First-principles data

| compound | case | theory | remark | formation energy (charge +2) [eV] | formation energy (charge +1) [eV] | formation energy (charge 0) [eV] | formation energy (charge -1) [eV] |
|---|---|---|---|---|---|---|---|
| interface-adjacent O vacancy for o-HfO2(100) on a-SiO2 | 0.6 Å into the amorphous SiO2 from interface 1, at a site bonded to 1 Hf + 1 Si, Fermi level at the VBM of orthorhombic HfO2, against O2 molecules | HSE06 | one site in one model; not checked against measurements | -1.83 | 2.30 | 5.07 | 10.70 |